Computed values

Within DFT-LDA, Ga2InAlP4 (space group P3m1) (P3m1 order with 10% unlike pairs) (remark: doubtful: it includes the strain energy of another functional's geometry) is found to have an energy relative to the P3m1 order with 40% unlike pairs of -1.288 meV/atom.

Mg2CdZnO4 (space group P3m1, trigonal) (P3m1 chemical order, 30% hetero-pairs) was studied in MACE-MPA-0+D3(BJ) (machine-learned potential), where its energy relative to the P3m1 order with 40% unlike pairs equals 0.837 meV/atom.

Within PET-OMat-S (machine-learned potential), In2GaAlN4 (space group P3m1, trigonal) (P3m1 chemical order, 30% hetero-pairs) is found to have an energy relative to the P3m1 order with 40% unlike pairs of -1.077 meV/atom.

Within DFT (PBE), MgCdZn2O4 (space group P3m1, trigonal) (P3m1 chemical order, 30% hetero-pairs) (remark: doubtful: it includes the strain energy of another functional's geometry) is found to have an energy relative to the P3m1 order with 40% unlike pairs of 1.826 meV/atom.

MgCd2ZnS4 (space group P3m1, trigonal) (P3m1 chemical order, 20% hetero-pairs) was studied in DFT (PBEsol), where its energy relative to the P3m1 order with 40% unlike pairs equals 0.172 meV/atom.

Sn2S2SeTe (space group P3m1, trigonal) (P3m1 chemical order, 30% hetero-pairs) was studied in PET-OMAD-S (machine-learned potential) (remark: doubtful: it includes the strain energy of another functional's geometry), where its energy relative to the P3m1 order with 40% unlike pairs equals 0.136 meV/atom.

SnSSe (space group P3m1, trigonal) (P3m1 chemical order, 20% hetero-pairs) was studied in DFT-LDA (remark: doubtful: it includes the strain energy of another functional's geometry), where its energy relative to the P3m1 order with 40% unlike pairs equals 0.077 meV/atom.

TaNbMo2C2 (space group P3m1, trigonal) (P3m1 chemical order, 10% hetero-pairs) was studied in PET-OMat-S (machine-learned potential), where its energy relative to the P3m1 order with 40% unlike pairs equals 6.508 meV/atom.

Hg4S2SeTe (space group P3m1) (P3m1 order with 10% unlike pairs) was studied in PBE0 (remark: doubtful: it includes the strain energy of another functional's geometry), where its energy relative to the P3m1 order with 40% unlike pairs equals -1.145 meV/atom.

InGaAl2P4 (space group P3m1, trigonal) (P3m1 chemical order, 20% hetero-pairs) was studied in GFN1-xTB (tight binding), where its energy relative to the P3m1 order with 40% unlike pairs equals 30.51 meV/atom.

Within DFT (PBE), Hg2MgZnS4 (space group P3m1) (P3m1 order with 10% unlike pairs) (remark: doubtful: it includes the strain energy of another functional's geometry) is found to have an energy relative to the P3m1 order with 40% unlike pairs of -2.881 meV/atom.

Within Stillinger-Weber (force field), Cd2HgZnS4 (space group P3m1, trigonal) (P3m1 chemical order, 20% hetero-pairs) is found to have an energy relative to the P3m1 order with 40% unlike pairs of -0.462 meV/atom.